Simulation summary

- LiVPO5 (No. 39): PBEsol calculated band gap 0.6 eV
- In4GaB2P7 (Imm2): HSEsol calculated band gap 0.9 eV
- ordered AlP0.4As0.2Sb0.4 (No. 44), at p = 3 GPa: TASK calculated band gap 1.6 eV
- Rb3NbSe3Te (Cmc21), Cm order with 40% unlike pairs: HSE06 calculated band gap 2.4 eV